- Nb3Mo7 [P4/mmm]: r2SCAN meta-GGA shear modulus 106 GPa, E 277 GPa
- ilmenite cadmium metastannate: r2SCAN+rVV10 shear modulus 51 GPa, E 137 GPa
- InZnAgTe$_{3}$ [C222$_{1}$]: r2SCAN meta-GGA shear modulus 17 GPa, E 45 GPa
- Pd$_{5}$Te [C2/m]: r2SCAN meta-GGA shear modulus 36 GPa, E 99 GPa
- MoTa [Cmmm]: r2SCAN+rVV10 shear modulus 81 GPa, E 219 GPa
- Ta3Ge2 [P4/mbm]: DFT (PBEsol) shear modulus 95 GPa, E 247 GPa
- Pb$_{3}$GeO$_{5}$ [P2$_{1}$]: r2SCAN+rVV10 shear modulus 27 GPa, E 66 GPa
- Hf$_{2}$Y$_{2}$N$_{3}$ [R$\bar{3}$m]: DFT (PBEsol) shear modulus 115 GPa, E 285 GPa